crystal; space group; system; theory; remark; result
Hf4ZnSn; P4/mmm; 1 + 1 superlattice; vdW-DF3-opt1; -; enthalpy of formation -0.20 eV atom⁻¹
PbAt2; -; isolated sheet; TPSS; doubtful: it includes the strain energy of another functional's geometry; enthalpy of formation -0.74 eV atom⁻¹
L1₂-ordered Pt3Ag; -; -; LAK; -; mean density of states in a window of roughly ±0.4 eV centred on EF 0.870 states/eV per atom
Nb4Cr2IrRh; P4/mmm; 1 + 1 superlattice; r²SCAN; -; calculated bandgap 0.00 eV
Cs2CAs2; C2/m; -; GGA-PBEsol; -; V/N 38.4 Å³ per atom
Ta2Pd; P4/nmm; -; r²SCAN; -; mean density of states in a window of roughly ±0.4 eV centred on EF 0.763 states/eV per atom
Sc2AuTl; P4/mmm; -; r²SCAN; -; V/N 21.2 Å³ per atom
YCoFeGe2; I-4m2; -; r2SCAN-L; doubtful: it includes the strain energy of another functional's geometry; enthalpy of formation -0.48 eV atom⁻¹
CoRuCuAl2; P4mm; 1 + 1 superlattice; rev-vdW-DF2; doubtful: it includes the strain energy of another functional's geometry; enthalpy of formation -0.34 eV atom⁻¹
Cs2CaMgSb2; P-4m2; -; PET-OMat-S (machine-learned potential); -; V/N 40.6 Å³ per atom
Cu3AsSe2S2; Cmm2; 1 + 1 superlattice; r²SCAN; -; average distance from Se to its 4 nearest neighbors 2.407 Å
ordered Y3Hf0.5Ti0.5O; P4/mmm; 1 + 1 superlattice; MACE-MPA-0 (machine-learned potential); -; enthalpy of formation -1.10 eV atom⁻¹